First-principles data

crystal, case, method, relative change in the (0001) interplanar spacing [%]
ZnO, +1.6% (0001) biaxial strain, DFT (PBEsol), -1.642
HT-LiCoO2, +2.4% (0001) biaxial strain, DFT (PBEsol), -1.560